Simulation summary

LiSc2NbN4 (Fmm2)
functional: r2SCAN+D3(BJ)
volume: 10.8 Å³/atom